First-principles data

crystal	case	functional	remark	result
amorphous SiO2 with 4.1 OH per nm²	band of the O-H stretch of OH bonded to Si (one mode per cell) at the reacting site after the step O-H* + O-HfI3* → (O)2HfI2* + HI (earlier: HfI4 binds at O-H and loses I as HI), 1.5 nm² cell	rev-vdW-DF2	one small patch, and a learned potential made the glass; the product may have lower forms	average bond length for the stretching mode 0.973 Å
otherwise H-terminated AlN(000-1)	reaction C2H5* → C2H5(g) (desorption of a radical) at a surface N atom, H on three top atoms in four, a neighbouring N bears H, 1.00 nm² cell	HSE06-D3(BJ)//r²SCAN+rVV10	not checked against measurements	desorption energy 3.84 eV
SiH2I2 adsorbed on Si-terminated IrSi(011) (axes b < a < c) precovered with 5.1 F per nm²	1.57 nm² cell	RPBE//rev-vdW-DF2	the same calculation in rev-vdW-DF2 missed its lab check on clean surfaces; it may split as it lands	adsorption energy E_ads (negative = bound) 0.57 eV
In0.5Ga0.5As(110) (clean surface)	Cl atom (bonded to Hf, and to Ga of the surface) of intact adsorbed HfCl4, coverage 0.69 per nm²	HSE06 ΔSCF on r²SCAN+rVV10 geometries	its lab check passed, but had no case like this; the alloy is an ordered stand-in	BE(Cl 2p3/2) relative to E_vac of the surface prior to adsorption (single-line experimental calibration) 203.78 eV